Computed values

* CsKCuAs (space group P2₁/m, monoclinic): r2SCAN+rVV10 avg. Bader vol. (Cs) 36.8 Å3, avg. Bader vol. (K) 21.9 Å3, avg. Bader vol. (Cu) 20.5 Å3, avg. Bader vol. (As) 41.0 Å3
* La₅Co₂Zn (space group I4/mcm, tetragonal): DFT (r2SCAN) avg. Bader vol. (La) 27.1 Å3, avg. Bader vol. (Co) 24.5 Å3, avg. Bader vol. (Zn) 31.6 Å3
* Ag₄AuSb (space group Pm, monoclinic): DFT (r2SCAN) avg. Bader vol. (Ag) 17.6 Å3, avg. Bader vol. (Au) 20.2 Å3, avg. Bader vol. (Sb) 23.3 Å3
* WMo₇ (space group R3̄m, rhombohedral): DFT (r2SCAN) avg. Bader vol. (W) 16.9 Å3, avg. Bader vol. (Mo) 15.5 Å3